Simulation summary

Q: What does r2SCAN + spin-orbit coupling give for free holes in neodymium oxycyanamide [P-3m1]?
A: The Seebeck coefficient at 600 K (doping 1e+18 per cm³) is 820 μV/K, the Seebeck coefficient at 600 K (doping 1e+19 per cm³) is 621 μV/K, the Seebeck coefficient at 600 K (doping 1e+20 per cm³) is 423 μV/K and the Seebeck coefficient at 600 K (doping 1e+21 per cm³) is 230 μV/K.

Q: What does r2SCAN + spin-orbit coupling give for free holes in Ba3Sc2O5Se [P4/mmm]?
A: The Seebeck coefficient at 600 K (doping 1e+18 per cm³) is 626 μV/K, the Seebeck coefficient at 600 K (doping 1e+19 per cm³) is 428 μV/K, the Seebeck coefficient at 600 K (doping 1e+20 per cm³) is 238 μV/K and the Seebeck coefficient at 600 K (doping 1e+21 per cm³) is 109 μV/K.